* NbRh2Cu (space group P4/mmm), neutral V_Cu center, 32-atom supercell: DFT-r2SCAN average outward movement of the atoms coordinating the defect site -0.029 Å, largest displacement of a host atom 0.068 Å